Compound; Symmetry; Theory; Bader partial charge averaged over Er sites [e]; Bader partial charge averaged over H sites [e]; Bader partial charge averaged over P sites [e]; Bader partial charge averaged over O sites [e]
ErHP4O12; P21/c; DFT (r2SCAN); 2.37; 0.67; 3.89; -1.55